{"formula": "Ce2Co4GeP3", "sg": "P-4m2", "xc": "r²SCAN", "resistivity times mean free path along worst axis [×10⁻¹⁶ Ω m²]": 83.3, "spin polarisation of current [%]": 31}
{"formula": "Sr2Cu4AlSi3", "sg": "P-4m2", "xc": "r²SCAN", "permittivity at 633 nm (ε1)": -4.2, "permittivity at 633 nm (ε2)": 12}
{"formula": "YMg2Cu2", "sg": "P21/m, monoclinic", "xc": "r²SCAN", "field gradient Vzz (Y) [×10²¹ V/m²]": 10.4, "field gradient's asymmetry (Y)": 0.14}
{"formula": "BaWF6", "sg": "C2/m, monoclinic", "xc": "r2SCAN+U", "other spins edge below the valence band top [eV]": 3.17, "other spins edge above the conduction band bottom [eV]": 0.99}
{"formula": "BaNbF6", "sg": "C2/m, monoclinic", "xc": "r²SCAN", "density [g/cm³]": 4.70}
{"formula": "HfAu3", "sg": "Pmmn, orthorhombic", "xc": "r²SCAN", "states at the Fermi level [per eV per atom]": 0.41}
{"formula": "Na2MgGeCl6", "sg": "R3, rhombohedral", "xc": "r²SCAN", "distance to the next valence band [eV]": 0.97}
{"formula": "La3RuPt", "sg": "Pnma, orthorhombic", "xc": "r²SCAN", "electrons per atom (filled shells, La 5d)": 2.2, "band centre from the Fermi level (filled shells, La 5d) [eV]": -2.06, "electrons per atom (filled shells, La 4f)": 0.2, "band centre from the Fermi level (filled shells, La 4f) [eV]": -1.96, "electrons per atom (filled shells, Ru 4d)": 7.3, "band centre from the Fermi level (filled shells, Ru 4d) [eV]": -2.05}
{"formula": "La2PdAg3", "sg": "Pmm2, orthorhombic", "xc": "r²SCAN", "remark": "elastically unstable", "elastic constant (C44) [GPa]": -3.9, "elastic constant (C55) [GPa]": 17.9, "elastic constant (C66) [GPa]": 18.2}
{"formula": "Cs2CrCl5", "sg": "P4/mmm, tetragonal", "xc": "r2SCAN+U+rVV10", "volume [Å³ per atom]": 32.2}
{"formula": "Cs2ReBr5F", "sg": "I4mm, tetragonal", "xc": "HSE06", "calculated least direct gap [eV]": 2.89}
{"formula": "C6H17NO2P2", "sg": "P-1, triclinic", "xc": "r2SCAN+rVV10", "gap slope with pressure [meV/GPa]": 117, "calculated gap slope with log volume [eV]": -1.63, "calculated least direct gap slope with log volume [eV]": -1.58, "hydrostatic bulk modulus [GPa]": 13.9}